crystal  symmetry  functional  avg. NN distance (Ge) [Å]
SnGe6C  Cm  r2SCAN  2.247
La2Ru4SiGe3N2  Amm2  r2SCAN  1.863